DFT results

Crystal	Symmetry	Method	Remark	Hf<sub>2</sub>ZrS<sub>2</sub>Se<sub>4</sub>–Hf<sub>2</sub>ZrS<sub>2</sub>Te<sub>4</sub> mixing energy (C2/m endmembers as reference) [meV atom⁻¹]
Hf<sub>2</sub>ZrS<sub>2</sub>Te<sub>2</sub>Se<sub>2</sub>	C2/m, no. 12	r2SCAN	doubtful: it includes the strain energy of another functional's geometry	4.475